## β-Si3N4(0001) surface with 6.0 NH2 and 6.0 NH groups per nm², N atom (in C4H13N2Si; bonded to H, C and Si; donating an H bond to N) of the adsorbed product of the step N-SiH2(NHtBu)* + NH2 → N-SiH(NH2)(NHtBu)* + H (earlier: SiH2(NHtBu)2 binds at N-H and loses NHtBu as tBuNH2), adsorbate coverage of 0.67 per nm²
r2SCAN on r2SCAN+rVV10 geometries results
remark: the product may have lower forms
ground-state Bader charge of N: -1.60 e
Bader charge on N in the core-hole state, including the charge of the hole: -1.38 e
adsorbate's uptake of Bader electrons in response to core ionisation (overstates the charge transfer): 0.14

## wurtzite AlN (P63mc), Si on Al's site next to Zn on Al's site, charge 0, atom: N with 1 Si at 1.73 Å, 2 Al at 1.89 to 1.90 Å and 1 Zn at 2.08 Å, 1.7 Å from the defect
r2SCAN results
ground-state Bader charge of N: -2.27 e
Bader charge difference Δq of N (defective minus pristine crystal): 0.14 e